CuRhGe [P$\bar{6}$2m, no. 189], Ge-site Al (AlGe) (next to 6 Cu and 3 Rh), 1 out of 9
functional: DFT (PBEsol)
remark: doubtful: it relaxed to a cell whose proportions differ from the given one's by over 8%
substitution energy: -0.49 eV

Ga$_3$PAs$_2$ [C222$_1$, no. 20], neutral As on the P site (AsP), 24 atoms per supercell, pure elements as reference
functional: DFT (PBEsol)
formation energy: 0.20 eV

Hg2Zn3Se5 [Imm2]
functional: DFT (PBEsol)
bulk modulus: 59 GPa

SnPtS$_3$Te [P3m1, no. 156], neutral missing Te atom (VTe), 24 atoms per supercell, pure elements as reference
functional: HSE06 hybrid DFT
remark: doubtful: it includes the strain energy of another functional's geometry
formation energy: -0.42 eV

Co$_3$PdNi$_3$ [I4mm, no. 107], (100) facet, film thickness 5.0 Å
functional: EAM (force field)
surface energy: 1.94 J/m²

MoRu6 [C2/m], (001) surface, 11.9 Å film
functional: r2SCAN meta-GGA
density of states within about 0.2 eV of the Fermi level: 1.115 states/eV per atom

BiInNi2O6 [R3]
functional: DFT (PBEsol)
density of states within about 0.4 eV of the Fermi level: 0.453 states/eV per atom

TaAu$_5$ [Amm2, no. 38], neutral missing Au atom (VAu) (site 2 of 5), 36 atoms per supercell
functional: HSE06 hybrid DFT
density of states within about 0.4 eV of the Fermi level: 0.398 states/eV per atom

Ni3Cu2Al5 [Cmmm]
functional: EAM (force field)
remark: doubtful: it relaxed to a cell whose proportions differ from the given one's by over 8%
lowest optical phonon at the zone centre (negative if imaginary): -88.79 cm⁻¹

CdZnGeO$_4$ [I2$_1$2$_1$2$_1$, no. 24]
functional: HLE17
calculated widest gap near the Fermi level: 2.795 eV
calculated gap between filled and empty levels: 2.795 eV

KRbReBr$_6$ [F$\bar{4}$3m, no. 216]
functional: DFT (PBEsol)
remark: not the ground state
formation energy: -1.12 eV per atom

In$_2$AlPAs$_2$ [I$\bar{4}$m2, no. 119]
functional: r2SCAN meta-GGA
volume: 25.6 Å³ per atom